Calculated properties

Calculations on interstitial Cu in cubic SrTiO3 (Pm-3m) with r2SCAN yield a copper Bader net charge at a total defect charge of +3 of 1.18 e, a copper Bader net charge at a total defect charge of +2 of 1.02 e and a copper Bader net charge at a total defect charge of +1 of 0.66 e.
Calculations on the point defect Cu_i in hawleyite (CdS) with r2SCAN yield a copper Bader net charge at a total defect charge of +1 of 0.45 e.
Calculations on the point defect Cu_i in Al2MgO4 spinel with r2SCAN (remark: this charge state isn't settled) yield a copper Bader net charge at a total defect charge of +3 of 1.36 e, a copper Bader net charge at a total defect charge of +2 of 1.12 e, a copper Bader net charge at a total defect charge of +1 of 0.61 e and a copper Bader net charge at a total defect charge of -1 of -0.73 e.
Calculations on Cu on Li's site in ferroelectric LiNbO3 (R3c) with r2SCAN yield a copper Bader net charge at a total defect charge of +4 of 1.58 e, a copper Bader net charge at a total defect charge of +3 of 1.52 e, a copper Bader net charge at a total defect charge of +2 of 1.48 e, a copper Bader net charge at a total defect charge of +1 of 1.26 e and a copper Bader net charge at a total defect charge of 0 of 0.84 e.
With r2SCAN, we obtain for the point defect Cu_i in WO3 (P21/c, #14) a copper Bader net charge at a total defect charge of +3 of 1.34 e, a copper Bader net charge at a total defect charge of +2 of 1.24 e and a copper Bader net charge at a total defect charge of +1 of 0.90 e.
Calculations on the point defect Cu_i in B4C (Cm, #8) with r2SCAN yield a copper Bader net charge at a total defect charge of +1 of 0.49 e and a copper Bader net charge at a total defect charge of -1 of 0.54 e.
Calculations on the point defect Cu_i in rutile SnO2 with r2SCAN yield a copper Bader net charge at a total defect charge of +2 of 1.12 e and a copper Bader net charge at a total defect charge of +1 of 0.71 e.
Calculations on a top Cu atom (originally bonded to 3 O) carrying 2 acac (the surface has 2 H on its O atoms) on bare CuO(111) (1.39 nm² cell) with r2SCAN+rVV10 (remark: a state may be metastable; crowded by its periodic images; r2SCAN+rVV10 distorts this crystal's cell) yield a Bader charge of the Cu atom of 1.16 e, a total Bader charge on the ligands of -1.38 e, a Δz of the Cu atom (positive outward) of 0.21 Å, a bond length from the Cu atom to its nearest bonded surface atom of 1.91 Å and a number of surface bonds retained by the Cu atom of 3.
With r2SCAN+rVV10, we obtain for the point defect Cu_i in zinc-blende InAs (F-43m, #216) a copper Bader net charge at a total defect charge of +1 of 0.20 e.